Computed values

1. LaICl<sub>2</sub> in #11: r²SCAN+rVV10 calculated smallest valence-to-conduction band separation at the same k-point 3.14 eV, calculated band gap in the presence of spin-orbit coupling 2.90 eV
2. intermetallic CoNi<sub>2</sub>Cu<sub>2</sub> in #164: r²SCAN + SOC spin magnetisation 0.68 T
3. LaAgSn2 in Cmcm: DFT (r2SCAN) enthalpy of formation -0.5 eV per atom
4. La4PdAu in P4/mcc: DFT (r2SCAN) elastic stiffness constant C<sub>11</sub> 78.0 GPa, elastic stiffness constant C<sub>12</sub> 49.9 GPa, elastic stiffness constant C<sub>13</sub> 35.5 GPa, elastic stiffness constant C<sub>33</sub> 57.1 GPa, elastic stiffness constant C<sub>44</sub> 12.4 GPa, elastic stiffness constant C<sub>66</sub> 16.6 GPa
5. yttrium magnesium chromium sulfide (Y<sub>3</sub>Mg<sub>2</sub>CrS<sub>8</sub>) in #166: hybrid DFT (HSE06) calculated smallest valence-to-conduction band separation at the same k-point 2.47 eV
6. In2WO6 in P212121: DFT (r2SCAN) effective mass of electrons 2.10 m_0
7. barium gallium tin selenide (BaGa<sub>2</sub>SnSe<sub>6</sub>) in #15: r²SCAN+rVV10 shifted to the HSE06 gap refractive index at 589 nm for light polarized along b 2.70, refractive index n<sub>c</sub> at 589 nm 2.90, n(589 nm) for E ⊥ bc 3.10
8. Al<sub>2</sub>SeS<sub>2</sub> in #12: r²SCAN + SOC spin splitting of the valence band 0.00 meV, valence-band spin-splitting strength α<sub>v</sub> 0.00 eV Å, SOC-induced conduction-band spin splitting 0.00 meV, SOC-induced spin-splitting parameter α (conduction band) 0.00 eV Å